PBEsol predicts that a (100)-oriented ordered AlAs0.4Sb0.6 surface in I-4m2, No. 119 (4.2 Å slab) has a surface energy of 0.57 J/m².

PET-OMAD-S (machine-learned potential) gives a (010)-oriented ordered Ta0.5Nb0.5 surface in Cmmm, No. 65 (9.3 Å slab) a surface energy of 2.31 J/m².

PBE predicts that a (10-10)-oriented zirconium(III) nitride surface in P63/mmc, No. 194 (5.5 Å slab) (remark: doubtful: it includes the strain energy of another functional's geometry) has a surface energy of 1.44 J/m².

PBE gives a (10-10)-oriented lithium hexafluorohafnate surface in P-31m, No. 162 (12.9 Å slab) (remark: doubtful: it includes the strain energy of another functional's geometry) a surface energy of 0.30 J/m².

PBE predicts that a (110)-oriented AlCuCoTi surface in P4mm, No. 99 (7.9 Å slab) (remark: doubtful: it includes the strain energy of another functional's geometry) has a surface energy of 1.59 J/m².

PET-OMat-S (machine-learned potential) gives a (11-20)-oriented zinc silicon nitride surface in R-3m, No. 166 (8.5 Å slab) a surface energy of 1.37 J/m².

SevenNet-0 (machine-learned potential) gives a (11-20)-oriented AlIn2P2As surface in P3m1, No. 156 (4.2 Å slab) a surface energy of 0.48 J/m².

PBEsol predicts that a (100)-oriented IrPtGeSi surface in Pmn21, No. 31 (3.6 Å slab) has a surface energy of 1.38 J/m².

PBEsol predicts that a (110)-oriented Ga2RhRu surface in Fm-3m, No. 225 (4.2 Å slab) has a surface energy of 2.06 J/m².

PBEsol gives the (11-20) surface plane of rosiaite (lead metaantimonate) (10.8 Å slab) (remark: doubtful: it includes the strain energy of another functional's geometry) a surface energy of 1.07 J/m².

r2SCAN predicts that a (11-20)-oriented ordered PbS0.6Se0.4 surface in R-3m, No. 166 (8.5 Å slab) has a surface energy of 0.29 J/m².

PBE gives the (110) surface of MnPtSb in F-43m (11.0 Å film) a surface energy of 1.01 J/m².